Calculated properties

Formula; Space group; Case; Functional; Remark; Result; lab value
YBiO2F2; P-4m2; -; HSE06; -; "calculated max. energy gap near E_F 3.229 eV; calculated E_LUMO − E_HOMO 3.229 eV"; -
PdSeS; P3m1; sheet, 3-layer stack; HSE06+D3(BJ); -; calculated E_g 0.0 eV; bulk PdSeS (PdS2 type): band gap = 0.65 eV
wolframite-type InVO4; P2/c; -; B1WC; -; calculated E_g 3.0 eV; -
Fe3Si; Fm-3m; manganese dopant on an iron site (next to 4 Fe and 4 Si), 16.7% Mn substitution; WC; -; "DOS within ~0.4 eV of E_F 0.925 states/eV per atom; spin polarization near E_F 33.20 %; net μ_spin per cell 7.107 Bohr magnetons; highest spin moment of any atom 2.329 Bohr magnetons"; -
Al8P5BiAs2; Pm; -; PBEsol; -; average volume per atom 22 Å^3/atom; -
NaYCoWO6; P21; neutral yttrium monovacancy, 40-atom supercell; r2SCAN; -; "mean outward relaxation of the nearest neighbours around the defect 0.158 Å; largest host-atom relaxation distance 0.224 Å"; -
MnB2GeO6; R-3; -; PBEsol+U; -; highest spin moment of any atom 4.660 Bohr magnetons; -
La3Au4Sn2; C2/m; (010) slab, d_slab = 9.4 Å; r²SCAN+SOC; doubtful: it includes the strain energy of another functional's geometry; surface formation energy 1.1 J/m²; -